1. Cs3KAc4Cl16 in R-3m: hybrid DFT (HSE06) E_mix (ref. KAcCl4 and CsAcCl4, both Fd-3m) -1.120 meV/atom
2. CsKAc2Cl8 in Imma: hybrid DFT (HSE06) E_mix (ref. KAcCl4 and CsAcCl4, both Fd-3m) -0.864 meV/atom